DFT results

We ran GGA-PBEsol on Ca1 La1 Te4 Y2 in P2/m (remark: without LO-TO splitting) and found that its highest zone-center phonon is 179 cm⁻¹.
We ran SevenNet-0 (machine-learned potential) on Bi1 Cs1 Na2 in R3m (remark: without LO-TO splitting) and found that its highest zone-center phonon is 151 cm⁻¹.
We ran rigid-ion Morse (force field) on NiCr2TiO6 in R3 (remark: without LO-TO splitting) and found that its highest zone-center phonon is 826 cm⁻¹.
We ran r²SCAN+D3(BJ)-ATM on Ba<sub>2</sub>Si<sub>3</sub>O<sub>8</sub> (dibarium trisilicate) in P2<sub>1</sub> ((001) plane strained biaxially by +0.75%) (remark: without LO-TO splitting) and found that its highest zone-center phonon is 1165 cm⁻¹.
When Ge1 Ru3 in Pm-3m is calculated with rVV10 (remark: doubtful; without LO-TO splitting), the highest zone-center phonon is 198 cm⁻¹.
We ran PET-OMat-S (machine-learned potential) on Fe1 Si2 Ti1 in Fm-3m (remark: without LO-TO splitting) and found that its highest zone-center phonon is 317 cm⁻¹.
We ran EAM (force field) on Pd3Cu2 in R-3m (remark: without LO-TO splitting) and found that its highest zone-center phonon is 237 cm⁻¹.
When LaScO in P4/nmm is calculated with r²SCAN (remark: without LO-TO splitting), the highest zone-center phonon is 406 cm⁻¹.
We ran GGA-PBEsol on Bi1 I6 Mg1 Tl1 in P312 (remark: without LO-TO splitting) and found that its highest zone-center phonon is 205 cm⁻¹.
We ran PET-OMat-S (machine-learned potential) on Pb4MgSe2Te3 in I4mm (remark: without LO-TO splitting) and found that its highest zone-center phonon is 209 cm⁻¹.
We ran PET-OMat-S (machine-learned potential) on Co5 P2 Y2 in P4/mmm (remark: without LO-TO splitting) and found that its highest zone-center phonon is 438 cm⁻¹.
When Al3 As2 B3 Sb4 in P3m1 is calculated with PET-OMAD-S (machine-learned potential) (remark: without LO-TO splitting), the highest zone-center phonon is 589 cm⁻¹.